{"compound": "Na7Sr8Mn8SnH48", "space_group": "Cm", "method": "r2SCAN meta-GGA", "shear modulus [GPa]": 22, "elastic modulus (E) [GPa]": 54}